{"formula": "2H-GaAs", "case": "uniaxial strain ∥ [1-100]: -2.4%, transverse dimensions constant", "xc": "GFN1-xTB (tight binding)", "energy relative to the unstrained structure [meV per atom]": 4.354, "σ_uniaxial (tensile > 0) [GPa]": -2.498}
{"formula": "AlGa2As3", "sg": "P3m1, #156", "xc": "r2SCAN", "bulk modulus [GPa]": 74}
{"formula": "Sr2NiCoO6", "sg": "P4/mmm, #123", "case": "-1.2% (100) biaxial strain", "xc": "PBEsol", "c lattice constant [Å]": 3.777, "mass density [g/cm³]": 6.060, "avg. NN distance rNN [Å]": 2.024, "smallest first-neighbour distance of nickel [Å]": 1.889, "maximum first-shell Ni–neighbour separation r_max [Å]": 1.892, "relative change in the (100) interplanar spacing [%]": 0.991}
{"formula": "LiAlNCl", "sg": "R3m, #160", "xc": "PBE+D3(BJ)", "ΔHf [eV atom⁻¹]": -1.3}